Calculated properties

tetragonal Nb6AgBi [P4/nmm] / DFT (r2SCAN) / magnetic moment: 0.00 μ_B/atom
hexagonal Cu3As [P6_3/mmc] / DFT (r2SCAN) / magnetic moment: 0.00 μ_B/atom
orthorhombic FeCo2B [Pnma] / DFT (r2SCAN) / magnetic moment: 1.39 μ_B/atom
rhombohedral Li3ScO3 [R-3] / r2SCAN+rVV10 / magnetic moment: 0.00 μ_B/atom
orthorhombic Cs2Li2CuGaSe4 [C222] / DFT (r2SCAN) / magnetic moment: 0.00 μ_B/atom
hexagonal Na2Ta3N4 [P6_3/mmc] / DFT (r2SCAN) (remark: the magnetic order is undecided) / magnetic moment: 0.11 μ_B/atom
tetragonal Hf3Ni6Si8 [P4/mmm] / DFT (r2SCAN) / magnetic moment: 0.00 μ_B/atom
Ni2PtSe4 [R-3m] / DFT (r2SCAN) / magnetic moment: 0.00 μ_B/atom
AgAlCl4 [Cmmm] / DFT (r2SCAN) / magnetic moment: 0.00 μ_B/atom
orthorhombic Zr5Pd6Sn9 [Pnna] / DFT (r2SCAN) / magnetic moment: 0.00 μ_B/atom
triclinic BaLa2O4 [P1] / HSEsol / magnetic moment: 0.00 μ_B/atom
orthorhombic MgInPTe [Pmn2_1] / r2SCAN+rVV10 / magnetic moment: 0.00 μ_B/atom
orthorhombic Ca4SbSe3 [Immm] / r2SCAN+rVV10 / magnetic moment: 0.00 μ_B/atom
GaSnF7 [Imma] / DFT (r2SCAN) / magnetic moment: 0.00 μ_B/atom
trigonal Lu2O2S [P-3m1] / DFT (r2SCAN) / magnetic moment: 0.00 μ_B/atom
ReSb5O12(SO4)4 [P-1] / DFT (r2SCAN) / magnetic moment: 0.00 μ_B/atom
K4Ba4Bi4HfSn3O24 [I4mm] / DFT (r2SCAN) / magnetic moment: 0.00 μ_B/atom
rhombohedral Ti2PTeS [R3m] / r2SCAN+D3 / magnetic moment: 0.00 μ_B/atom
monoclinic NaLi3S2 [P2_1/m] / DFT (r2SCAN) / magnetic moment: 0.00 μ_B/atom
tetragonal NaBa3CaSiS4 [I-4] / DFT (r2SCAN) / magnetic moment: 0.00 μ_B/atom
tetragonal NiSn2Sb [I-42d] / r2SCAN+rVV10 / magnetic moment: 0.00 μ_B/atom
Na2Si2O5 [Cmme] / DFT (r2SCAN) / magnetic moment: 0.00 μ_B/atom
monoclinic Ge5SiAs4 [C2/m] / DFT (r2SCAN) / magnetic moment: 0.00 μ_B/atom
monoclinic CaMgCl4 [P2/m] / r2SCAN+rVV10 / magnetic moment: 0.00 μ_B/atom
hexagonal Pt3B [P6_322] / DFT (r2SCAN) / magnetic moment: 0.00 μ_B/atom
rhombohedral Ta15NbW16O87Te [R3m] / r2SCAN+rVV10 / magnetic moment: 0.00 μ_B/atom
rhombohedral Li6MgTe4 [R-3m] / r2SCAN+rVV10 / magnetic moment: 0.00 μ_B/atom
AcTaO4 [Cmc21] / DFT-PBEsol / magnetic moment: 0.00 μ_B/atom
rhombohedral HfTa2Co9 [R-3m] / DFT (r2SCAN) / magnetic moment: 0.56 μ_B/atom
monoclinic NaSr4GaAs2Te3 [P2_1/c] / r2SCAN+rVV10 / magnetic moment: 0.00 μ_B/atom
rhombohedral Cs3Zr7BCl20 [R-3c] / r2SCAN+rVV10 / magnetic moment: 0.00 μ_B/atom
hexagonal Sc4C2SbF2 [P6_3/mmc] / DFT (r2SCAN) / magnetic moment: 0.00 μ_B/atom